{"formula": "Ba4BiSb3O10", "sg": "P1", "xc": "DFT (PBEsol)", "mean atomic volume [Å3/atom]": 17.8}
{"formula": "MnP-type NiSi", "sg": "Pnma", "case": "[100] axis strained by +2%, remaining dimensions unchanged", "xc": "HSE12", "electronic DOS in a window of about ±0.2 eV centered on the Fermi energy [states/eV per atom]": 0.190, "E(ε) − E(0) [meV/atom]": 4.612, "uniaxial tensile stress (negative in compression) [GPa]": 5.854}
{"formula": "rhombohedral ordered Sc0.5Al0.5N", "sg": "R-3m", "xc": "DFT (PBEsol)", "computed minimum direct band gap [eV]": 1.464}
{"formula": "HfMoSi2C4", "sg": "P3m1", "case": "+2% biaxial strain in the (0001) plane, other dimensions held", "xc": "SOGGA11", "remark": "doubtful: the average over energy may be far from the value at the Fermi level itself, and can even change the other way", "electronic DOS in a window of about ±0.2 eV centered on the Fermi energy [states/eV per atom]": 0.329}